According to DFT (PBE), rhombohedral V₂NP in R-3m has a mean atomic volume of 11.2 Å^3/atom.